DFT results

| Formula | Symmetry | Theory | Result |
|---|---|---|---|
| SrCu2GeSe4 | Ama2 | r²SCAN | C44 19.9 GPa; C55 26.5 GPa; C66 22.1 GPa |
| TiMoC$_{2}$ | R3m, #160 | r²SCAN | C11 581 GPa; C12 159 GPa; C13 157 GPa; C33 688 GPa; C44 214 GPa; C14 -5.4 GPa |
| Ni$_{4}$Rh$_{3}$Ir | C2/m, #12 | r²SCAN | C44 127 GPa; C55 99.4 GPa; C66 142 GPa; C15 -42.1 GPa; C25 -2.9 GPa; C35 28.6 GPa |
| Ca$_{2}$MoN$_{3}$ | P$\bar{1}$, #2 | r²SCAN | C24 -6.5 GPa; C25 -7.4 GPa; C26 3.5 GPa; C34 16.8 GPa; C35 10.7 GPa; C36 6.3 GPa |
| Ba$_{4}$SnTe$_{5}$ | I4, #79 | r²SCAN+rVV10 | C16 -12.5 GPa |
| BaLa$_{2}$Ga$_{6}$ | P6/mmm, #191 | r²SCAN | C11 135 GPa; C12 33.8 GPa; C13 28.3 GPa; C33 101 GPa; C44 43.2 GPa |
| Zn9Mn3(PO4)8 | P-1 | r²SCAN+U | C24 -6.5 GPa; C25 5.8 GPa; C26 7.8 GPa; C34 -11.1 GPa; C35 5.1 GPa; C36 7.8 GPa |
| CsNb$_{4}$Cl$_{11}$ | Pmma, #51 | r²SCAN | C44 3.9 GPa; C55 11.0 GPa; C66 25.7 GPa |
| Sr$_{3}$Pt$_{2}$Zn$_{3}$ | Cmcm, #63 | r²SCAN | C11 77.1 GPa; C12 35.0 GPa; C13 52.3 GPa; C22 58.9 GPa; C23 26.5 GPa; C33 79.9 GPa |
| SrRh$_{2}$Al$_{5}$ | Immm, #71 | r²SCAN | C11 97.2 GPa; C12 59.4 GPa; C13 46.0 GPa; C22 153 GPa; C23 61.4 GPa; C33 117 GPa |
| BiMn2InO6 | R3 | r²SCAN+U | C11 270 GPa; C12 142 GPa; C13 89.0 GPa; C33 171 GPa; C44 63.7 GPa; C14 2.5 GPa |
| Eu5(BO3)3Cl | C2221 | r²SCAN | C11 168 GPa; C12 54.1 GPa; C13 62.4 GPa; C22 108 GPa; C23 61.0 GPa; C33 128 GPa |
| SrCa2Ga6 | P6/mmm | r²SCAN | C11 130 GPa; C12 29.8 GPa; C13 21.7 GPa; C33 69.0 GPa; C44 27.6 GPa |
| TiNb2Te4 | C2/m | r²SCAN | C44 48.1 GPa; C55 36.3 GPa; C66 39.6 GPa; C15 -10.8 GPa; C25 12.4 GPa; C35 4.6 GPa |
| VZn$_{2}$Al | P4/mmm, #123 | r²SCAN | C11 197 GPa; C12 65.0 GPa; C13 54.6 GPa; C33 192 GPa; C44 102 GPa; C66 99.0 GPa |
| ScPd5Zn4 | P4/mmm | r²SCAN | C11 161 GPa; C12 155 GPa; C13 115 GPa; C33 243 GPa; C44 59.8 GPa; C66 85.5 GPa |
| CaSn$_{4}$Se$_{5}$ | Immm, #71 | r²SCAN+rVV10 | C44 16.9 GPa; C55 61.9 GPa; C66 18.4 GPa |
| La$_{2}$AuZnGe$_{2}$ | Pmm2, #25 | r²SCAN | C11 122 GPa; C12 40.4 GPa; C13 40.9 GPa; C22 168 GPa; C23 64.0 GPa; C33 173 GPa |
| C$_{18}$H$_{20}$Au$_{2}$N$_{8}$ | P$\bar{1}$, #2 | r²SCAN+rVV10 | C11 23.5 GPa; C12 11.9 GPa; C13 15.4 GPa; C22 20.8 GPa; C23 17.7 GPa; C33 34.8 GPa |
| SrMgSn$_{2}$Se$_{4}$ | P2/m, #10 | r²SCAN+rVV10 | C46 15.0 GPa |
| Sr$_{2}$MgGa | Fm$\bar{3}$m, #225 | r²SCAN | C11 38.8 GPa; C12 20.1 GPa; C44 26.9 GPa |
| Y$_{4}$SbTe$_{2}$Se | P2/m, #10 | r²SCAN+rVV10 | C44 58.5 GPa; C55 57.4 GPa; C66 39.5 GPa; C15 -24.2 GPa; C25 25.5 GPa; C35 0.7 GPa |
| Sr$_{3}$Ni$_{2}$Ga$_{3}$ | C2/m, #12 | r²SCAN | C46 -1.7 GPa |
| CuRhSnS$_{4}$ | Imma, #74 | r²SCAN | C44 54.3 GPa; C55 56.9 GPa; C66 38.8 GPa |
| C$_{12}$H$_{8}$CoN$_{4}$ | C2/c, #15 | r²SCAN+rVV10 | C44 6.9 GPa; C55 8.9 GPa; C66 3.2 GPa; C15 -19.1 GPa; C25 -1.5 GPa; C35 -0.5 GPa |
| La$_{3}$RuPt$_{2}$Sn$_{3}$ | P$\bar{6}$2m, #189 | r²SCAN | C11 145 GPa; C12 66.9 GPa; C13 81.5 GPa; C33 168 GPa; C44 47.0 GPa |
| TaNb$_{12}$Sn$_{3}$ | Pmmm, #47 | r²SCAN | C11 285 GPa; C12 111 GPa; C13 122 GPa; C22 283 GPa; C23 125 GPa; C33 282 GPa |
| TiV$_{4}$Al | Cmmm, #65 | r²SCAN | C44 85.8 GPa; C55 56.4 GPa; C66 94.1 GPa |
| BaAsSe$_{3}$ | P2$_{1}$/c, #14 | r²SCAN+rVV10 | C44 19.8 GPa; C55 18.9 GPa; C66 10.9 GPa; C15 -4.3 GPa; C25 0.9 GPa; C35 1.4 GPa |
| Fe2P-type Pd$_{2}$Ge | - | r²SCAN | C11 223 GPa; C12 152 GPa; C13 153 GPa; C33 172 GPa; C44 80.0 GPa |
| Na$_{3}$Cu$_{2}$SbO$_{6}$ | C2/m, #12 | r²SCAN | C11 137 GPa; C12 74.0 GPa; C13 46.4 GPa; C22 298 GPa; C23 51.1 GPa; C33 179 GPa |
| Ca$_{2}$FeTaO$_{6}$ | P2$_{1}$/m, #11 | r²SCAN+U | C46 0.3 GPa |